compound; symmetry; case; functional; remark; result
unsupported (100) thin film of β-phase (C2/m) Ga2O3 with a thickness of 6 cation layers; -; indexed on a 12.2 × 3.0 × 5.8 Å cell, 2×1 cell, with 4 H2O taken up on each face per 35 Å² cell; one-shot HSE06 on r²SCAN+rVV10 orbitals and geometries; "this method missed its lab check; some molecules are loosely bound and turn easily; sensitive to the arrangement of H; the k-mesh can miss a band edge"; ionisation energy (from the bulk band edge, mean of both faces) 7.56 eV
gas-phase reaction ZnMe2(C2H4) → ZnMe2 + C2H4; -; -; CCSD(T)//PBE0-D3(BJ); "not checked against measurements; a ligand is only loosely held"; bond dissociation enthalpy at 298 K 8.7 kJ/mol
perovskite compound NdInO3; -; stress-free, space group Pnma, pseudocubic axes a ≤ b ≤ c; PBEsol; not checked against measurements; "mean bond angle at the anions that join octahedra 140.6 degrees; largest deviation of a cell angle from 90° 3.1 degrees"
Bi/1T-SnS2 monolayer with one upper-face S monovacancy (one Bi atom, no substrate); -; -; rev-vdW-DF2 on r²SCAN+rVV10 geometries; "not checked against measurements; may not be converged; from below, a trap on the path costs more to leave"; "barrier to pass through the sheet from where it lands (from above) 1.93 eV; barrier to pass through the sheet from where it lands (from below) 2.02 eV"
gas-phase ion-pair formation e⁻ + C6F12O → i-C3F7⁻ + CF3CF2CO⁺ + e⁻; -; parent molecule: perfluoro(2-methyl-3-pentanone); B2GP-PLYP-D3(BJ)//ωB97X-D3(BJ); not checked against measurements; thermochemical threshold energy at 0 K 9.18 eV
gas-phase dissociative ionization e⁻ + TaEtCl2 → TaEtCl⁺ (rearranged) + Cl + 2 e⁻; -; -; PBE0-D3(BJ)//ωB97X-D3(BJ); "not checked against measurements; a ground state's spin is unsure"; thermochemical threshold energy at 0 K 11.63 eV
bare (0001) surface of β-Si3N4; -; "band of the scissor of CH2 bonded to C and N (mixed with the umbrella of CH3 bonded to N; the lower in wavenumber of 2 such; one mode per cell) at the reacting site after the step Hf(NEtMe)4 → Hf(NEtMe)3* + NEtMe*, 1.5 nm² cell"; PBEsol; "not checked against measurements; the product may have lower forms"; infrared intensity (per cell, field normal to the surface) 0.3 km/mol
monoclinic ZrO2; P21/c; vacancy of O next to a vacancy of O, charge +1, spin 1/2, on the O site with 4 Zr at a mean 2.21 Å and the O site with 3 Zr at a mean 2.09 Å, about C1 symmetry, nucleus: Zr with 6 O at 2.03 to 2.26 Å, with the most spin; r²SCAN on HSE06 geometries; not checked against measurements; quadrupole coupling eQVzz/h of ⁹¹Zr -55.4 MHz